r²SCAN+rVV10 predicts that I4/m Ti5Se4(110) on R-3m Bi(0001) has an ideal work of separation (W_sep) of 0.550 J/m2, a shortest interatomic distance across the interface of 3.06 angstrom and a ΔΦ (Ti₅Se₄ relative to Bi) of -0.577 eV.
r²SCAN+rVV10 predicts that the WN(101̄2)/AlB2-type YSi₂(101̄0) interface has an ideal work of separation (W_sep) of 3.75 J/m2, a shortest interatomic distance across the interface of 2.53 angstrom and a ΔΦ (WN relative to YSi₂) of -0.193 eV.
r²SCAN+rVV10 predicts that the Ir₃Si(101)/FePt(101) interface has an ideal work of separation (W_sep) of 4.41 J/m2, a shortest interatomic distance across the interface of 2.54 angstrom and a ΔΦ (Ir₃Si relative to FePt) of 0.352 eV.
HSE06 with spin–orbit coupling predicts that Hg0.0625Mg0.9375S/ZnSe on ZnSe(001) has a conduction-band offset (ZnSe minus Hg₀.₀₆₂₅Mg₀.₉₃₇₅S) of -0.145 eV, a valence-band offset (Hg₀.₀₆₂₅Mg₀.₉₃₇₅S minus ZnSe) of -1.34 eV, a computed band gap of Hg₀.₀₆₂₅Mg₀.₉₃₇₅S of 3.81 eV and a computed band gap of ZnSe of 2.32 eV.
r²SCAN+rVV10 gives YOI on arsenene an interlayer binding energy of 10.6 meV/Å^2, an interlayer distance of 3.84 angstrom and a potential step due to the interface dipole of -0.109 eV.
DFT-r2SCAN predicts that Ca₂SrO₃ (space group Immm, No. 71) has a net magnetic moment μ of 0.00 μB/atom.
r²SCAN+rVV10 predicts that the Sc₂C(0001)/hexagonal Si₃N₄(101̄0) interface (remark: this method failed a lab check: work of separation) has an ideal work of separation (W_sep) of 3.30 J/m2.
a dielectric-dependent hybrid with spin–orbit coupling gives the junction between β-AlGaO₃ and β-(AlₓGa₁₋ₓ)₂O₃ (x = 0.75), pseudomorphic on β-Al₀.₅Ga₁.₅O₃(001) a conduction-band offset (β-Al₁.₅Ga₀.₅O₃ minus β-AlGaO₃) of 0.350 eV, a computed band gap of β-AlGaO₃ of 6.19 eV and a computed band gap of β-Al₁.₅Ga₀.₅O₃ of 6.75 eV.